Pd2In (R3m) / DFT-LDA (remark: doubtful) / average v_F 6.244 10⁵ m/s
LaPd2Ti (P4/mmm), same cell size and shape as LaScPd2 / DFT-LDA (remark: doubtful) / average v_F 2.940 10⁵ m/s
Au3Zn (Cmmm), on the lattice of Au3Ag / WC (remark: doubtful) / average v_F 10.29 10⁵ m/s
AgSb (I4_1/amd) / r²SCAN (remark: doubtful) / average v_F 8.697 10⁵ m/s
AuLiZr (I4mm), same cell size and shape as ZrAuCu / r²SCAN / average v_F 2.042 10⁵ m/s
AgCa2Cd (P4/mmm) / MS0 (remark: doubtful) / average v_F 5.700 10⁵ m/s
Sc2RuNi (P4/mmm) / WC (remark: doubtful) / average v_F 3.810 10⁵ m/s
MoPt2 (I4/mmm), same cell size and shape as TaPt2 / DFT-LDA / average v_F 2.172 10⁵ m/s
LiMg2Ni (P4/mmm), same cell size and shape as Mg2PdNi / DFT-LDA (remark: doubtful) / average v_F 6.523 10⁵ m/s
AgGa2Hf (P4/mmm), same cell size and shape as NbAgGa2 / HSE (remark: doubtful) / average v_F 8.985 10⁵ m/s
CaLaYAg (P4mm) / WC (remark: doubtful) / average v_F 2.599 10⁵ m/s
CuSbSn2 (R3m) / r²SCAN (remark: doubtful) / average v_F 8.941 10⁵ m/s
Al2CuW (P4/mmm), same cell size and shape as WPt2Cu / r²SCAN (remark: doubtful) / average v_F 5.660 10⁵ m/s
Ca3Mg (P-6m2) / GGA-PBEsol (remark: doubtful) / average v_F 2.755 10⁵ m/s
Ag3Sn (Pmm2) / SCAN (remark: doubtful) / average v_F 10.17 10⁵ m/s
GaAl3 (Cmmm) / SCAN+rVV10 (remark: doubtful) / average v_F 12.24 10⁵ m/s
InZn (Fd-3m) / HISS+SOC (remark: doubtful) / average v_F 15.40 10⁵ m/s
PtCd (P4/nmm) / optB88-vdW (remark: doubtful) / average v_F 6.682 10⁵ m/s
Cu2AgB (R3m) / vdW-DF3-opt2 (remark: doubtful) / average v_F 5.644 10⁵ m/s
AgCu2Ir (P4/mmm) / r²SCAN (remark: doubtful) / average v_F 4.881 10⁵ m/s
AsCaSn2 (P4/mmm) / GGA-PBEsol (remark: doubtful) / average v_F 7.760 10⁵ m/s
SnTe2 (P-3m1) / r2SCAN+rVV10 (remark: doubtful) / average v_F 7.028 10⁵ m/s
Pd2AgZn (P4/mmm) / AM05 (remark: doubtful) / average v_F 9.679 10⁵ m/s
VTaP2 (P-3m1), on the lattice of VWP2 / WC (remark: doubtful) / average v_F 2.831 10⁵ m/s